RPBE//rev-vdW-DF2 run on H-transfer step from adsorbed Ni(C2H5)Cl to the Ni(111) surface, Ni(C2H5)Cl* → Ni(C2H4)Cl* + H* finished: barrier height from the adsorbed reactant to the transition state = 0.78 eV
RPBE//rev-vdW-DF2 run on SiH2Cl2* → SiH2Cl* + Cl* step on Si-terminated CoSi2(111) at a CO precoverage of 3.6 nm⁻², slab area 1.12 × 10⁻¹⁴ cm² per cell (remark: the reactant is unbound in this method, so this means little) finished: barrier height from the adsorbed reactant to the transition state = 1.08 eV
optB88-vdW//rev-vdW-DF2 run on reaction MoCp(CO)2(NO)* → MoCp(CO)(NO)* + CO* on Mo(110) precovered with 4.6 NH per nm², slab area 1.75 × 10⁻¹⁴ cm² per cell (remark: the same calculation in rev-vdW-DF2 missed its lab check on clean surfaces' barriers; an adsorbed state may be short-lived) finished: barrier height from the adsorbed reactant to the transition state = 0.45 eV
r2SCAN+rVV10//rev-vdW-DF2 run on decomposition of RhCl(CO)2* to RhCl(CO)* + CO* on H-covered Al/Rh-terminated RhAl(110) at 11.9 H/nm², slab area 1.01 × 10⁻¹⁴ cm² per cell (remark: the same calculation in rev-vdW-DF2 missed its lab check on clean surfaces' barriers; the saddle has no imaginary mode on a rigid slab) finished: barrier height from the adsorbed reactant to the transition state = 0.98 eV, ETS − E(gas-phase reactant) = -2.26 eV, difference in gas-referenced transition-state energy between the covered and clean surfaces (covered − clean) = 1.23 eV
rev-vdW-DF2 run on SiH3N(CH3)2* → SiH2N(CH3)2* + H* step on Si-terminated NiSi2(111) at a N(CH3)2 precoverage of 3.5 nm⁻², slab area 1.15 × 10⁻¹⁴ cm² per cell (remark: this method missed its lab check on clean surfaces' barriers) finished: barrier height from the adsorbed reactant to the transition state = 0.84 eV, ETS − E(gas-phase reactant) = 0.37 eV
r2SCAN+rVV10//rev-vdW-DF2 run on H-transfer step from adsorbed CH3CNH to the Pt(111) surface, CH3CNH* → CH2CNH* + H* (remark: the same calculation in rev-vdW-DF2 missed its lab check) finished: barrier height from the adsorbed reactant to the transition state = 1.32 eV
optB88-vdW//rev-vdW-DF2 run on reaction Ru(EtCp)(dmpd)* → Ru(CH3C(CH2)CHC(CH2)CH2)(EtCp)* + H* on Ru(10-15) precovered with 1.2 dmpd per nm², 1.69 nm² cell, dmpd: 2,4-dimethylpentadienyl (remark: the same calculation in rev-vdW-DF2 missed its lab check on clean surfaces' barriers) finished: barrier height from the adsorbed reactant to the transition state = 0.78 eV, ETS − E(gas-phase reactant) = -1.35 eV
rev-vdW-DF2 run on reaction Al(N(CH3)2)(dmap)* → Al(N(CH3)2)* + dmap* on Al/Cu-terminated η2-CuAl(001) (axes b < c < a), dmap: 1-dimethylamino-2-propoxide (remark: this method missed its lab check) finished: barrier height from the adsorbed reactant to the transition state = 1.88 eV
rev-vdW-DF2 run on Hf(NH)F4(a) → HfF4(a) + NH(a), HfN(100), Hf/N termination (remark: this method missed its lab check) finished: barrier height from the adsorbed reactant to the transition state = 2.34 eV
r2SCAN+rVV10//rev-vdW-DF2 run on surface reaction SiHF3(a) → SiHF2(a) + F(a) on the Si termination of HfSi(210) (unit cell axes b < c < a) (remark: the same calculation in rev-vdW-DF2 missed its lab check) finished: barrier height from the adsorbed reactant to the transition state = 0.29 eV, ETS − E(gas-phase reactant) = -0.92 eV
RPBE//rev-vdW-DF2 run on reaction Rh(hfac)(CO)2* → Rh(CO)2* + hfac* on Rh(111) precovered with 7.6 H per nm², 1.57 nm² cell, hfac: hexafluoroacetylacetonate (remark: the barrier may be too high, as the path starts above the reactants' lowest state) finished: barrier height from the adsorbed reactant to the transition state = 0.64 eV, ETS − E(gas-phase reactant) = 0.66 eV, difference in gas-referenced transition-state energy between the covered and clean surfaces (covered − clean) = 0.18 eV
rev-vdW-DF2 run on AlClI* → AlI* + Cl* on θ-CuAl2(101) (Al/Cu-terminated) (remark: this method missed its lab check; the surface itself rearranges) finished: barrier height from the adsorbed reactant to the transition state = 0.35 eV